Simulation summary

1. orthorhombic SrSi₆N₈ (Pmn2₁): DFT (r2SCAN) net magnetic moment μ 0.00 μB/atom
2. triclinic Nb₁₆Ca₆TlRbO₃₂ (P1): DFT (PBEsol) calculated E_gap 0.00 eV
3. monoclinic Sb₂AsS₂ (C2/m): r2SCAN+D4 calculated E_gap 0.41 eV
4. ThCr2Si2-type Ir₂YSi₂: DFT (r2SCAN) shear modulus μ 115 GPa, elastic modulus (E) 287 GPa
5. TiRu3Al2 (P-3m1): revTPSS average volume per atom 13.6 Å^3/atom
6. Co3Pt (P2/c): DFT (r2SCAN) average volume per atom 12.1 Å^3/atom
7. rhombohedral Sn₂AsTe (R3̄m): r2SCAN+rVV10 average volume per atom 28.8 Å^3/atom
8. tetragonal WSc₂Si₂ (P4/mbm): DFT (r2SCAN) average volume per atom 17.1 Å^3/atom